First-principles data

Formula	Symmetry	Case	Functional	Calculated band gap E$_g$ [eV]
Sr$_2$Au$_2$Sb	No. 71	(010) surface, slab thickness = 9.9 Å	BLYP	0.00
MgAg$_2$GeS$_4$	No. 82	(100) surface, slab thickness = 8.5 Å	LDA	1.32
AuAg4	-	(110) film, about 9 Å thick ({210} on the underlying cubic axes), with In for the outermost Ag	GGA-PBEsol	0.00
Sr$_2$PtIn$_6$	No. 164	(0001) surface, slab thickness = 12.6 Å	HISS+SOC	0.00
BaAl$_2$Si$_2$	No. 139	-	GGA-PBEsol	0.00
YInN2	Pmmm	-	r²SCAN	1.23
Ti$_2$V$_2$Mn	No. 139	(110) surface, slab thickness = 8.5 Å	r²SCAN	0.00
KLiBr2	Cmcm	(010) surface, 7.2 Å film	r²SCAN	4.69
PtCuAl	-	(110) slab, ca. 8 Å thick, outermost copper exchanged for nickel	HISS	0.00
V$_3$SiC	No. 62	(001) surface, slab thickness = 16.7 Å	HSE	0.00
HfPtPd$_2$	No. 63	(001) surface, slab thickness = 6.9 Å	LDA	0.00
RuPdSb	No. 216	-	optB86b-vdW	0.00